Simulation summary

Task: estimate the GGA-PBEsol result for a (100) slab of orthorhombic nickel germanide (5.3 Å thin film).
Answer: average nearest-neighbour interatomic distance 2.328 Å, distance between the top and bottom atomic planes of the slab 4.746 Å and closest atom–atom distance 2.293 Å

Q: What does GGA-PBE give for a (100) slab of orthorhombic Ru2TaScSi2 in Pmn21 (6.0 Å thin film)?
A: The average nearest-neighbour interatomic distance is 2.473 Å, the distance between the top and bottom atomic planes of the slab is 4.269 Å and the closest atom–atom distance is 2.331 Å.

Q: What does GGA-PBE give for the (11-20) surface of La2WO6 in R-3 (12.8 Å film)?
A: The average nearest-neighbour interatomic distance is 2.013 Å, the distance between the top and bottom atomic planes of the slab is 12.27 Å and the closest atom–atom distance is 1.832 Å.

Q: What does GGA-PBE give for a (100) slab of orthorhombic NbTaAsP in Imm2 (8.4 Å thin film)?
A: The average nearest-neighbour interatomic distance is 2.503 Å, the distance between the top and bottom atomic planes of the slab is 7.064 Å and the closest atom–atom distance is 2.365 Å.

Task: estimate the GGA-PBE result for the (001) surface of TiGeSi in C2/c (6.5 Å film).
Answer: average nearest-neighbour interatomic distance 2.587 Å, distance between the top and bottom atomic planes of the slab 4.758 Å and closest atom–atom distance 2.483 Å

Q: What does GGA-PBE give for a (001) slab of cubic TlCl (thallium chloride) in Fm-3m (9.8 Å thin film)?
A: The average nearest-neighbour interatomic distance is 3.183 Å, the distance between the top and bottom atomic planes of the slab is 6.381 Å and the closest atom–atom distance is 3.176 Å.

Task: estimate the GGA-PBEsol result for a (100) slab of tetragonal InCuAg2 in I-4m2 (8.1 Å thin film).
Answer: average nearest-neighbour interatomic distance 2.747 Å, distance between the top and bottom atomic planes of the slab 6.390 Å and closest atom–atom distance 2.697 Å

Task: estimate the GGA-PBEsol result for a 2D sheet of Sn2Ge2S5Se3.
Answer: average nearest-neighbour interatomic distance 2.483 Å, thickness d from the bottommost to the topmost atom 3.283 Å, length of lattice vector a 3.586 Å, lattice parameter b 12.41 Å, average distance d_avg from Sn to the 6 nearest atoms 2.594 Å and average distance d_avg from Ge to the 6 nearest atoms 2.491 Å

Task: estimate the GGA-PBEsol result for a (001) slab of rock-salt hafnium nitride (11.2 Å thin film).
Answer: average nearest-neighbour interatomic distance 2.206 Å, distance between the top and bottom atomic planes of the slab 9.147 Å and closest atom–atom distance 2.147 Å

Q: What does GGA-PBE give for a (10-10) slab of hexagonal PdTiGe in P-62m (15.4 Å thin film)?
A: The average nearest-neighbour interatomic distance is 2.572 Å, the distance between the top and bottom atomic planes of the slab is 14.08 Å and the closest atom–atom distance is 2.450 Å.

Task: estimate the GGA-PBEsol result for a (001) slab of cubic niobium carbide (11.1 Å thin film).
Answer: average nearest-neighbour interatomic distance 2.169 Å, distance between the top and bottom atomic planes of the slab 9.004 Å and closest atom–atom distance 2.088 Å

Task: estimate the LDA result for a (11-20) slab of rhombohedral Sn2AsI in R-3m (4.2 Å thin film).
Answer: average nearest-neighbour interatomic distance 2.786 Å, distance between the top and bottom atomic planes of the slab 2.368 Å and closest atom–atom distance 2.697 Å

Q: What does GGA-PBEsol give for a (11-20) slab of hexagonal BiBaLi in P-6m2 (9.7 Å thin film)?
A: The average nearest-neighbour interatomic distance is 2.953 Å, the distance between the top and bottom atomic planes of the slab is 7.176 Å and the closest atom–atom distance is 2.651 Å.

Q: What does r²SCAN give for a (100) slab of tetragonal ZrO2 (zirconia) in P42/nmc (9.0 Å thin film)?
A: The average nearest-neighbour interatomic distance is 2.058 Å, the distance between the top and bottom atomic planes of the slab is 7.326 Å and the closest atom–atom distance is 2.014 Å.

Q: What does GGA-PBE give for a (0001) slab of trigonal tellurium in P3121 (9.9 Å thin film)?
A: The average nearest-neighbour interatomic distance is 2.833 Å and the distance between the top and bottom atomic planes of the slab is 7.144 Å.

Q: What does GGA-PBEsol give for the (11-20) surface of Pb2SSe in P3m1 (8.4 Å film)?
A: The average nearest-neighbour interatomic distance is 2.788 Å, the distance between the top and bottom atomic planes of the slab is 6.119 Å and the closest atom–atom distance is 2.738 Å.